According to MACE-MPA-0 (machine-learned potential), a neutral Zr vacancy (next to 2 Mg, 4 Sc and 6 Zr) in MgScZr2 [Pmm2] (32-atom cell, from the pure elements) has a defect formation energy of 2.01 eV.

According to r2SCAN+SOC, a neutral Se-on-Bi antisite in Cu2BiInSe4 [I-42m] (32-atom cell, from the pure elements) (remark: doubtful: it includes the strain energy of another functional's geometry) has a defect formation energy of 1.47 eV.

According to MACE-MPA-0 (machine-learned potential), V_O^{0} (site 1 of 2) in Ba2 Bi1 Cu1 O6 [#139] (40-atom cell, from the pure elements) (remark: doubtful: it relaxed to a cell whose proportions differ from the given one's by over 8%) has a defect formation energy of 0.33 eV.

According to r²SCAN, N_i^{0} in Ca1 N1 Sn1 Y2 [#123] (30-atom cell, from the pure elements) has a defect formation energy of -1.55 eV.

According to HSE06, a neutral O vacancy (site 2 of 3) in Ba2LaTi2O7 [I4/mmm] (24-atom cell, from the pure elements) (remark: doubtful: it includes the strain energy of another functional's geometry) has a defect formation energy of 6.28 eV.

According to HSE06+D3(BJ), V_Ga^{0} (site 1 of 7) in ordered In0.125Ga0.875Te0.25Se0.75 [#1] (32-atom cell, from the pure elements) (remark: doubtful: it includes the strain energy of another functional's geometry) has a defect formation energy of 3.16 eV.

At the BEEF-vdW level, a neutral Ar interstitial in AuAsTe [P-1] (30-atom cell, from the pure elements) (remark: doubtful: it includes the strain energy of another functional's geometry) shows a defect formation energy of 3.57 eV.

At the AM05 level, V_P^{0} (site 5 of 6) in Al7 As1 P6 [#160] (56-atom cell, from the pure elements) (remark: doubtful: it includes the strain energy of another functional's geometry) shows a defect formation energy of 3.95 eV.

At the SevenNet-0 (machine-learned potential) level, La_Sr^{0} in Cu1 La1 Sr1 Te3 [#2] (36-atom cell, from the pure elements) shows a defect formation energy of -0.19 eV.

According to PBEsol, Si_Ge^{0} in Ge2 Rh1 Si1 Sr1 [#107] (25-atom cell, from the pure elements) has a defect formation energy of -0.06 eV.

At the r²SCAN level, H_i^{0} in Co8 V1 [#139] (27-atom cell, V-rich) (remark: doubtful) shows a defect formation energy of 0.26 eV.

At the r²SCAN level, O_i^{0} in Cu4 La1 P3 [#123] (32-atom cell, from the pure elements) shows a defect formation energy of -1.62 eV.